Simulation summary

Formula	Space group	Method	Remark	Net moment [μB/atom]
GaScSe₄Tl₂	P2/m	DFT-r2SCAN	-	0.0
Zn26CrO27	Fm-3m	r2SCANh	the magnetic order is undecided	0.1
Fe₂Mn₂O₁₃Sr₆	P4/mmm	r2SCAN+U	-	0.0
SrBi2O4	P21/m	r2SCAN+rVV10	-	0.0
Cd₄S₃Se	Pmn2₁	r2SCAN+rVV10	-	0.0
Bi₅Cl₄I₄La₃O₈	Pmm2	r2SCAN+rVV10	-	0.0
As₂InTe₂Y₃	P3m1	DFT-r2SCAN	-	0.0
Cd5(SH)S4Cl	Pmn21	r2SCAN+rVV10	-	0.0